DFT results

Formula & Space group & Theory & Result \\
\hline
FePdAl2 & P4/mmm & DFT-r2SCAN & states at the Fermi level 0.25 per eV per atom \\
Ba3Pb5 & Cmcm & DFT-r2SCAN & electrons per atom (filled shells, Ba 5p) 5.9; band centre from the Fermi level (filled shells, Ba 5p) -14.24 eV; electrons per atom (filled shells, Pb 6s) 1.7; band centre from the Fermi level (filled shells, Pb 6s) -8.42 eV; electrons per atom (filled shells, Pb 6p) 3.0; band centre from the Fermi level (filled shells, Pb 6p) -1.90 eV \\